Simulation summary

Task: estimate the r²SCAN ΔSCF on r²SCAN+rVV10 geometries result for a C atom (in C12H34N4Zr; bonded to 3 H and N; C-N 1.45 Å) of reacted Zr(NEtMe)4 (turned into C12H34N4Zr (with H2 from the slab, on O)) on low-cristobalite SiO2 (101) facet terminated by single silanols at 4.9/nm² (coverage 0.61 per nm²) (remark: not checked against measurements; other products may be lower).
Answer: C 1s BE shift relative to the average over 4 C atoms with 3 H and one N neighbor in free Zr(NEtMe)4 molecules 1.20 eV, initial-state part of the C 1s shift (relative to C bonded to 3 H and N in gaseous Zr(NEtMe)4, a mean over 4 such atoms) 1.67 eV and final-state (screening) part of the C 1s shift (relative to C bonded to 3 H and N in gaseous Zr(NEtMe)4, a mean over 4 such atoms) -0.47 eV

Task: estimate the HSE06 result for a nearest-neighbor Mg_Al–La_Al pair in α-Al2O3 (space group R-3c) (in its lowest form at each charge) (remark: the supercell may bias an open shell's anisotropy; not checked against measurements).
Answer: formation energy change ΔE_form of the defect in charge state 0 for a -1.5% hydrostatic change in cell volume 519 meV, formation energy change ΔE_form of the defect in charge state 0 for a +1.5% hydrostatic change in cell volume -510 meV, E_form(ε_biax = -2%) − E_form(ε_biax = 0), (001) plane, q = 0 1357 meV, E_form(ε_biax = +2%) − E_form(ε_biax = 0), (001) plane, q = 0 -1296 meV, formation enthalpy change of the defect in charge state 0 with uniaxial loading along [100] to -1% strain, preferred orientation 201 meV and formation enthalpy change of the defect in charge state 0 with uniaxial loading along [100] to +1% strain, preferred orientation -277 meV

Task: estimate the r²SCAN on HSE06 geometries result for Sr_Hf in monoclinic HfO2 (charge -1, spin 1/2, about C1 symmetry, nucleus: Hf with 7 O at 2.04 to 2.23 Å, 6.77 Å from the atom with the most spin) (remark: this charge is never the stable one).
Answer: Voronoi atomic spin population ρ 0.000 electrons

Q: What does r²SCAN+rVV10 with PBEsol's Born charges and ε∞ give for anatase TiO2:V,N (1 V replacing Ti, 1 N replacing O, 16-formula-unit cell) (lowest arrangement found, stress-free, space group Pm, the ideal anatase cell's axes a ≤ b, single domain at 0 K and fixed strain) (remark: this method missed its lab check)?
A: The b-axis relative permittivity between −1 and +1 MV/cm is 54.9, the induced polarization along b at 1 MV/cm (stiffer sense) is 4.76 μC cm⁻², the ESD at 1 MV/cm along b (stiffer bias polarity) is 2.36 J/cm³, the P_ind along b at 1 MV/cm (softer field polarity) is 4.79 μC cm⁻² and the b-axis energy storage density (ESD) at 1 MV/cm in the softer sense is 2.39 J/cm³.

Task: estimate the binary-encounter-Bethe (BEB) theory on G0W0 levels//ωB97X-D3(BJ) result for gaseous Zn(SMe)2 (name: bis(methanethiolato)zinc) (remark: not checked against measurements).
Answer: total ionisation cross section σ_ion for 70 eV electrons 17.4 Å², total ionisation cross section σ_ion for 100 eV electrons 16.7 Å², total ionisation cross section σ_ion for 200 eV electrons 13.2 Å², total ionisation cross section σ_ion for 500 eV electrons 7.88 Å² and total ionisation cross section σ_ion for 1000 eV electrons 4.87 Å²

Q: What does rev-vdW-DF2 give for the band of the antisymmetric Ga-Cl stretch of Cl bonded to Ga (one mode per cell) at the reacting site after the step GaCl3(g) → GaCl2* + Cl* (at two bonded surface atoms (bare Si and bare Si)) on otherwise hydrogen-terminated Si(110) surface (1.3 nm² cell) (remark: not checked against measurements; the product may have lower forms)?
A: The IR intensity per cell with the field normal to the surface is 0.8 km/mol.

Task: estimate the LAK on r²SCAN geometries result for an O atom (bonded to 2 Ga and 2 Zn; to 2 Ga and 1 Zn without the defect; 3.54 Å from the defect) at an O vacancy holding two H (charge +2; as one H on metal and a hydroxyl; the missing O was bonded to 2 Ga and 1 Zn; nearest metals Ga at 1.9 Å, Ga at 1.9 Å, Ga at 3.5 Å, Zn at 3.8 Å and Ga at 3.8 Å) in amorphous Ga-Zn oxide (Ga:Zn = 1:1) (remark: such values missed their lab check; a learned potential made the glass; includes a lasting rearrangement of the glass).
Answer: electric quadrupole coupling constant C_Q of the O-17 nucleus 4.60 MHz

Q: What does HSE06 give for P_i in rhombohedral perovskite AlLaO3 (remark: a lower state may be missing; r2SCAN misplaces the host's 4f levels; the host's gap may be too narrow; this method missed its lab check)?
A: The trap level Et − Ev (3+/+) is 3.09 eV, the trap depth Ec − Et (3+/+) is 2.39 eV, the trap level Et − Ev (+/-) is 3.74 eV and the trap depth Ec − Et (+/-) is 1.74 eV.

Task: estimate the r²SCAN+rVV10 result for the reaction Si-O + HCl → Si-Cl + H-O of one molecule with one Si-O bond in amorphous phase of HfSiO4 (at one 1.6 Å bond picked for a low product, with the attacked Si bonded to 4 O, and the leaving O to 2 Si at an angle of 130° to the bond) (remark: a learned potential made the glass; the molecule splits at another bond first; the attacked bond doesn't fully break).
Answer: computed Eg(Γ) of the product cell 4.92 eV

Task: estimate the RPBE//r²SCAN+rVV10 result for the ligand transfer F* + CCl4 → Cl* + CFCl3, which hands Cl to a top Zr atom (originally bonded to 6 F) on β-phase ZrF4(-111) (1.80 nm² cell) (remark: r2SCAN+rVV10 missed its lab check on barriers; a lower path may exist; the saddle may be that of another motion).
Answer: ΔE‡ relative to the adsorbed state 1.16 eV, saddle-point energy relative to the separated reactants 1.61 eV, reverse barrier from the adsorbed products 1.17 eV and overall activation energy with desorption included, taken as the largest climb from any state to a later one 1.61 eV

Q: What does transition-state theory with Eckart tunneling on ωB97M-V//ωB97X-D3(BJ) give for the protonolysis of SiI(CH3)2(N(CH3)2) by HI in the gas phase, yielding SiI2(CH3)(N(CH3)2) and CH4 (remark: this method missed its lab check on rates)?
A: The log10 of the fraction of collisions leading to reaction at 100 °C (high-pressure limit) is -27.8, the log10 of the fraction of collisions leading to reaction at 200 °C (high-pressure limit) is -22.9, the log10 of the fraction of collisions leading to reaction at 300 °C (high-pressure limit) is -19.7 and the log10 of the fraction of collisions leading to reaction at 400 °C (high-pressure limit) is -17.4.

Task: estimate the r²SCAN result for interstitial Be at the threading mixed (a+c) dislocation in AlN (space group P63mc) (Burgers vector 1/3⟨11-23⟩, line along [0001], glide plane (1-100), lowest core structure found, one defect per 10.0 Å of line) (remark: this method missed its lab check in Si; the core shifts or is rebuilt, so it depends on the defects' spacing; may not be converged with the cell's size).
Answer: defect–dislocation binding energy at EF = EV + 0.9 eV, positive for attraction 3.54 eV and defect–dislocation binding energy at EF = EV + 3.58 eV, positive for attraction 6.61 eV

Task: estimate the HSE06 result for a nearest-neighbor Mn_Ga–F_N pair in wurtzite GaN (charge +1, spin 5/2, about Cs symmetry).
Answer: total spin population on the F atoms 0.06 electrons, total spin population on the Ga atoms 0.09 electrons, total spin population on the Mn atoms 4.59 electrons and total spin population on the N atoms 0.26 electrons

Q: What does LAK on r²SCAN geometries give for an O atom (bonded to 2 In and 2 Zn; 3.36 Å from the defect) at an O vacancy with one H 3.7 Å away (charge -1; as H on metal; the missing O was bonded to 1 In and 2 Zn; the metals nearest to the vacant site are In at 1.7 Å, Zn at 1.8 Å, Zn at 1.9 Å, Zn at 2.5 Å and Zn at 3.2 Å) in low-density amorphous structure of InGaZnO4 at 5.24 grams per cubic centimetre (remark: such values missed their lab check; a learned potential made the glass; metals trap two of the electrons, and in HSE06 such forms are almost never as stable as charge +1)?
A: The electric quadrupole coupling constant C_Q of the O-17 nucleus is 1.87 MHz.

Q: What does harmonic transition-state theory on r²SCAN+rVV10//rev-vdW-DF2 give for Al(N(CH3)2)Br* → Al(N(CH3)2)* + Br* on the Al-terminated D0_23-ZrAl3(110) surface (remark: the same calculation in rev-vdW-DF2 missed its lab check on barriers)?
A: The log10 k_fwd (s⁻¹) at 200 °C is 6.1, the log10 k_fwd (s⁻¹) at 300 °C is 7.2, the log10 k_fwd (s⁻¹) at 400 °C is 8.0 and the 300 °C reverse rate constant per site at unit coverages, log10(k/s⁻¹) is 10.4.

Q: What does HSE06 at r²SCAN's lattice give for interstitial H in Cu2O (space group Pn-3m) (charge 0, D2d symmetry, local vibrational mode: the highest of 2 found about its light atoms)?
A: The harm. freq. is 1052 cm-1.